Formula, Space group, Case, Method, Remark, Result
amorphous In-Ga-Zn oxide (In:Ga:Zn = 3:1:1), -, "O atom (neighbours In at 2.06 Å (which has 7 O), In at 2.09 Å (6 O), In at 2.15 Å (5 O)), defect-free, quenched sample 1, 1 eV broadening, energy scale calibrated to ZnO's measured peak", LAK with a full core hole on r²SCAN geometries, not checked against measurements; a learned potential made the glass, peak cross-section of the O K-edge absorption (1st of 3 peaks) 0.94 Mb; peak cross-section of the O K-edge absorption (2nd of 3 peaks) 0.63 Mb; peak cross-section of the O K-edge absorption (3rd of 3 peaks) 0.70 Mb
O interstitial in 4:2:3 (In:Ga:Zn) amorphous In-Ga-Zn oxide, -, "peroxo site, q = 0 geometry: d(O–Ga) = 1.92 Å, d(O–Zn) = 2.08 Å, d(O′–Zn) = 1.94 and 1.99 Å, E_F = E_C, vs. ½O₂", HISS, "a learned potential made the glass; not checked against measurements, and a related check on crystals missed; a single hole may be bound too weakly; one site in one model", formation energy (charge -1) 0.22 eV
alpha-quartz silicon(IV) oxide, "P3₂21, #154", "Hᵢ–Oᵢ, charge 0, spin 1/2, about C1 symmetry, nucleus: Si with 4 O at 1.59 to 1.63 Å, 3.14 Å from the atom with the most spin", DD-PBE0 on HSE06 geometries, -, net spin on the atom (in its Voronoi cell) 0.000 electrons
an isolated pair of neutral Ne and Bi atoms, -, "lowest electronic state found, relative to the separate atoms", scalar-relativistic ωB97M-V, "not checked against measurements; lacks spin-orbit coupling, which matters here", interaction energy (1.5 Å apart) 13.23 eV; interaction energy (1.6 Å apart) 9.054 eV; interaction energy (1.8 Å apart) 4.574 eV; interaction energy (2 Å apart) 2.648 eV; interaction energy (2.2 Å apart) 1.535 eV; interaction energy (2.4 Å apart) 0.826 eV
surface reaction SiHF₂* → SiF₂* + H* on the Si-terminated IrSi(011) surface (axes b < a < c), -, -, RPBE//rev-vdW-DF2, not checked against measurements, reaction energy (each species adsorbed separately) -0.24 eV
pristine W(110), -, "surface W atom (bonded to 10 W, and to W of the adsorbate; level with the adsorbate-free surface's top heavy atom) beside reacted WCl5 (split into Cl3W (on W) and 2 × Cl (on W)), areal coverage of 0.88 per square nanometer", RPBE ΔSCF on r²SCAN+rVV10 geometries, "its lab check passed, but had no case like this; other products may be lower", "core-level W 4f7/2 binding energy (from the Fermi level, calibrated to one measured line) 30.99 eV; core-level W 4f7/2 binding-energy shift (relative to the substrate's own line) -0.41 eV"
OSG (SiCOH) with one methyl group per three Si atoms (modeled as Si₃₀C₁₀O₅₅H₃₀), -, "one Ne atom, at the migration bottleneck of one glass model, centred 2.1 Å from the nearest atom before gas insertion, tightest contact 2.25 Å from guest Ne to host H", r²SCAN+rVV10, the glass is a bond-switching model, length of the hop over the barrier 6.6 Å; largest net move of an atom of the glass in the hop over the barrier 0.1 Å; barrier of that single hop from its shallower side (at coarser settings) 0.24 eV; barrier of that single hop from its deeper side (at coarser settings) 0.25 eV
amorphous gallium zinc oxide with an atomic Ga:Zn ratio of 5:1, -, "Ga atom (bonded to 5 O; 3.13 Å from the defect) at an O vacancy holding one H (charge -1; as H on metal; the missing O was bonded to 3 Ga; nearest metals Ga at 1.6 Å, Ga at 1.8 Å, Ga at 2.1 Å, Ga at 3.4 Å and Ga at 3.4 Å)", LAK on r²SCAN geometries, "such values missed their lab check; a learned potential made the glass; metals trap two of the electrons, and in HSE06 such forms are almost never as stable as charge +1", quadrupole coupling C_Q of ⁷¹Ga 8.8 MHz
WCl₅ on 4H-polytype SiC(0001) whose top Si atoms each carry one OH, -, "adsorbed as the whole molecule, 1.02 per square nanometre", ωB97M-V//r²SCAN+rVV10, not checked against measurements; an idealized termination, adsorption energy (negative if bound) -0.51 eV
atomic aluminum adsorbed on the Al-terminated (111̄) surface of CuAl in the C2/m structure, -, "lowest-energy surface rearrangement found without enlarging the surface cell, lattice angle β = 125°", RPBE, not checked against measurements; its lowest form is Al vacancy plus 2 × Al adatom; a lower form of the defect may exist; this form of the face wouldn't be stable in equilibrium, "effective formation energy (against the bulk, stoichiometric crystal at 300 °C) -0.19 eV"
ruthenium monosilicide, "Pm3̄m, #221", "freestanding (111) thin film (t = 1.77 nm), 21 atomic layers, Si-terminated on both sides, T = 300 K, transport along [12̄1]", PBEsol + non-self-consistent spin-orbit coupling on rescaled r²SCAN geometries, not checked against measurements, ballistic conductance per width 9.33 G₀/nm; ballistic conductance per cross-sectional area 0.410 ×10¹⁵ S/m²; ratio to the bulk's ballistic conductance per area 0.945; ratio to the bulk's conductivity (at the same constant relaxation time) 0.692
baddeleyite-type hafnium(IV) oxide, -, "Mg_{Hf}–N_{O}, ground-state structure at each charge state q", DFT-HSE06, the supercell may bias an open shell's anisotropy; not checked against measurements, slope of the formation energy with tensile biaxial strain in the (001) plane (charge 0) -10 meV/%; slope of the formation energy with tensile strain under uniaxial stress along [100] (charge 0) -38 meV/%
a bilayer of MoSSe (Se-Mo-S from the bottom) on MoSSe (S-Mo-Se from the bottom) midway between AbA BcB and AbA CaC stacking, -, "sites lettered from the bottom, anions in capitals", r²SCAN+rVV10, not checked against measurements, energy relative to AbA BcB stacking 13.22 meV per unit cell; interlayer spacing between the facing atomic planes 3.414 Å
gas-phase reaction InH3 + H2S → InH2(SH) + H2, -, -, CCSD(T)//PBE0-D3(BJ), not checked against measurements; the barrier from the reactants' complex may be much higher, "activation enthalpy at 298 K (one step, from separated reactants) 36.8 kJ/mol"
surface-bound NH on the mixed Al/Sc-terminated (111) plane of Al₃Sc, -, 1.16 nm² surface supercell, rev-vdW-DF2, -, work function (6.9 per nm²) 2.77 eV; mean Bader charge per adsorbate (6.9 per nm²) -1.58 e; work function (10.3 per nm²) 2.44 eV; mean Bader charge per adsorbate (10.3 per nm²) -1.57 e
gas-phase protolysis Ir(acac)(cod) + HI → Ir(cod)I + Hacac, -, "Hacac: acetylacetone (enol), acac: acetylacetonate, cod: 1,5-cyclooctadiene", transition-state theory with Eckart tunneling on r²SCAN-D4//ωB97X-D3(BJ), the same calculation in ωB97M-V missed its lab check on rates, "log10 of the rate constant in cm³ molecule⁻¹ s⁻¹ (100 °C, high-pressure limit) -16.4; log10 of the rate constant in cm³ molecule⁻¹ s⁻¹ (200 °C, high-pressure limit) -15.8; log10 of the rate constant in cm³ molecule⁻¹ s⁻¹ (300 °C, high-pressure limit) -15.4; log10 of the rate constant in cm³ molecule⁻¹ s⁻¹ (400 °C, high-pressure limit) -15.1"